Calculated properties

Li2MgCd (Fm-3m) / PET-MAD-S 1.6 (machine-learned potential) (remark: without LO-TO splitting) / top optical phonon 349 cm-1
PdNi3Ag2Sn2 (Pm), +0.75% equibiaxial strain in (010) / PBE / longest distance from Pd to its first shell of neighbours 3.181 Å / strain normal to the (010) plane -0.786 %
Zr2GeSiO8 (I-4) / PBE / energy of formation -2.76 eV/atom
Sr2TiPbO6 (Amm2), at 9 GPa / PBE / mean electron mass 0.46 m_e